Relaxed structures from a DFT study of an O vacancy holding one H in amorphous In-Sn-Zn oxide (In:Sn:Zn = 1:1:1)

They can include metastable forms and reference structures, such as a clean host or a free molecule. Learned potentials proposed many of the starting structures, and made any amorphous part.

A periodic cell (HIn20O89Sn20Zn20, charge +1), relaxed in HSE06:
150
Lattice="12.3963 0 0 0 12.3963 0 0 0 12.3963" pbc="T T T"
O 2.803 4.782 0.037
Sn 8.875 8.085 0.11
Sn 5.559 8.772 0.233
O 1.669 2.377 0.399
O 7.629 9.59 0.524
O 9.05 6.22 0.613
O 0.521 7.413 0.605
O 5.202 10.641 0.633
O 4.387 1.82 0.734
O 6.7 4.327 0.668
O 11.902 5.032 0.686
Zn 10.033 4.421 0.891
In 7.895 11.643 0.939
Zn 6.184 2.539 1.117
O 12.144 10.252 1.111
Sn 1.205 4.174 1.342
O 9.583 2.285 1.445
In 2.492 7.666 1.402
O 3.104 11.891 1.387
O 9.936 11.82 1.649
Zn 1.423 10.959 1.694
O 4.572 7.981 1.813
In 7.491 5.625 1.987
Zn 11.638 6.805 2.032
O 9.977 8.311 1.989
In 11.349 1.385 2.103
In 2.876 1.4 2.222
O 1.914 5.859 2.332
O 0.916 0.343 2.573
O 12.287 3.209 2.598
O 2.175 9.355 2.616
In 4.648 11.096 2.62
O 6.618 11.934 2.555
In 10.653 10.179 2.692
O 2.557 3.369 2.755
O 9.282 4.612 2.785
O 7.027 7.497 2.811
O 6.519 2.562 3.048
Zn 8.503 2.841 2.985
O 4.944 5.494 3.38
Sn 5.193 7.51 3.642
Zn 8.665 8.212 3.582
O 4.375 0.604 3.798
H 7.268 4.885 3.829
Sn 3.052 5.076 3.819
O 11.585 6.37 3.863
O 9.006 10.084 4.048
Sn 6.537 0.821 4.074
O 4.738 9.627 4.076
O 11.278 1.036 4.178
O 8.542 1.272 4.215
Zn 0.844 3.154 4.227
O 11.896 10.635 4.249
O 3.224 7.236 4.308
Sn 0.618 12.325 4.524
In 9.987 5.377 4.637
Sn 2.531 9.121 4.599
In 5.947 4.042 4.784
O 1.462 4.83 5.04
O 2.198 11.06 4.994
O 1.6 1.627 5.115
O 8.763 6.99 5.097
O 3.904 3.68 5.157
Zn 3.627 1.666 5.427
Zn 0.458 6.558 5.449
O 0.754 8.522 5.383
O 6.827 11.712 5.531
Sn 9.965 1.601 5.567
O 5.587 7.517 5.612
O 6.035 1.972 5.685
O 9.338 3.568 5.683
Sn 8.694 10.697 5.885
In 5.533 9.975 6.083
Sn 12.075 9.994 6.204
O 6.858 5.104 6.383
O 7.454 9.238 6.421
O 0.066 11.969 6.439
Sn 7.365 7.123 6.521
O 3.579 9.249 6.487
O 11.379 5.798 6.64
O 11.451 2.112 6.735
O 9.208 0.118 6.79
Zn 2.535 4.634 6.783
O 10.237 9.82 6.815
Zn 11.745 3.936 7.103
O 1.918 6.639 7.09
Zn 2.645 10.927 7.073
O 2.946 0.522 7.153
In 6.317 0.77 7.307
In 0.95 1.388 7.281
In 4.051 7.199 7.289
In 8.309 4.23 7.528
O 4.257 5.102 7.588
O 1.219 3.493 7.674
O 0.929 9.857 7.819
O 5.368 11.311 7.794
O 8.62 6.42 7.962
O 6.122 7.605 8.108
O 4.992 2.067 8.391
O 10.195 4.168 8.358
Sn 10.516 6.209 8.448
In 1.204 7.789 8.71
O 11.258 8.053 8.669
In 9.467 0 9.018
Sn 5.123 4.021 9.032
O 8.47 10.466 8.992
In 3.719 0.498 9.108
O 7.376 0.533 9.08
O 0.684 0.583 9.183
O 7.147 3.942 9.205
O 3.321 7.753 9.187
O 2.833 10.964 9.365
Zn 1.351 4.234 9.462
In 6.482 10.902 9.533
Sn 9.945 9.265 9.568
Sn 0.779 10.983 9.584
O 11.077 10.968 9.607
O 9.974 1.695 9.985
O 3.263 4.102 9.955
Sn 6.593 7.404 10.011
O 1.286 6.12 10.101
Zn 10.636 3.675 10.201
O 5.39 5.809 10.225
O 10.861 5.77 10.319
O 8.532 7.945 10.326
Zn 3.42 9.334 10.279
O 1.008 9.152 10.424
O 0.142 3.201 10.533
O 5.668 9.208 10.485
Zn 6.414 1.414 10.579
O 5.18 12.242 10.567
O 2.786 1.396 10.75
In 3.33 6.219 10.762
O 5.423 3.057 10.934
Sn 0.72 1.411 11.136
Zn 7.278 4.225 11.246
Zn 12.319 6.082 11.497
O 0.688 11.78 11.478
O 9.111 12.005 11.514
O 9.191 3.664 11.591
O 10.416 9.165 11.578
Sn 3.523 3.024 11.724
Sn 9.326 1.665 11.908
O 3.573 8.086 11.903
O 6.732 7.279 12.077
Zn 0.018 8.946 12.05
In 11.023 11.421 12.133
Zn 4.265 12.258 12.247
O 11.409 1.188 12.338
O 7.327 1.258 12.389
